r2SCAN run on gamma′-vanadium(V) oxide, element: Li finished: specific capacity Q at full Li insertion = 72 mAh/g